First-principles data

crystal; symmetry; system; method; remark; result
C20H14MnS10; #2; -; r²SCAN+rVV10; doubtful: the gap is so narrow that the bands may be crossed or inverted; calculated bandgap 0.1 eV
La3Ru2Sn3; #12; -; PBEsol+DMFT; -; "largest paramagnetic-state d-shell local moment at long times 0.060 Bohr magnetons; largest instantaneous d-shell magnetic moment 1.476 Bohr magnetons; effective mass enhancement 1.069"
Co2CrGaO6; R3; -; HSE06 hybrid DFT; -; "largest atomic spin magnetic moment 2.822 Bohr magnetons; median optical transition energy E_med 4.645 eV"
Rb2CdPb; Cmcm; on the lattice of Cs2CdPb; DFT (PBEsol); -; "mean NN distance 3.430 angstrom; ⟨d⟩ from the Rb site to its 15 NNs 4.290 angstrom"
B1 rubidium fluoride; -; +2% uniaxial strain along [001]; WC; doubtful; harmonic mean of the directional hole effective masses 2.707 m0
cotunnite-type cadmium difluoride; -; +1% biaxial strain in the (010) plane; r2SCAN meta-GGA; doubtful; harmonic mean of the directional hole effective masses 5.438 m0
K2PdZn2Cl8; #12; -; PET-OMat-S (machine-learned potential); without LO-TO splitting; highest-frequency Γ mode without LO–TO splitting 359 1/cm
Mg2RuH6; #225; at 6 GPa; r²SCAN-L; -; atomic volume 7 A^3/atom
FeIr2Zn; #123; -; DFT (PBEsol); not the ground state; "c12 107.3 GPa; c13 202.5 GPa; c33 329.4 GPa; c44 121.6 GPa; largest atomic spin magnetic moment 1.600 Bohr magnetons; Poisson's ratio from the Hill-averaged bulk and shear moduli 0.306"
Pb2HfSnO6; #123; -; MACE-MPA-0 (machine-learned potential); -; atomic volume 14 A^3/atom
Ga2ZrO5; #63; -; SevenNet-l3i5 (machine-learned potential); without LO-TO splitting; highest-frequency Γ mode without LO–TO splitting 754 1/cm
ordered Al0.5Ga0.5Te; #8; -; rVV10; doubtful; effective mass of electrons 0.25 m0
Hf3Pt; #63; on the lattice of Hf3Co; BLYP; -; density of electronic states g(E) within roughly 0.2 eV on either side of the Fermi level 1.078 states/eV per atom
Na2MnF6; P-31m; no spin; r2SCAN meta-GGA; -; energy referenced to the solution from a ferromagnetic initial guess 3029 meV per Mn atom
ordered CdSe0.5Te0.5; #129; -; TASK; -; density of electronic states g(E) within roughly 0.2 eV on either side of the Fermi level 0.109 states/eV per atom
In5AlP4Bi2; P3m1; -; DFT-LDA; doubtful: it includes the strain energy of another functional's geometry; formation energy per atom -0.1 eV/atom